Simulation summary

Calculations on monoclinic LaCe₂O₄Br (space group P2/m) with r2SCAN+U yield an effective mass of electrons of 0.55 m_e. Calculations on triclinic C₂₀H₂₂Mo₂N₂O₈ (space group P1̄) with r2SCAN+rVV10 yield an effective mass of electrons of 7.20 m_e.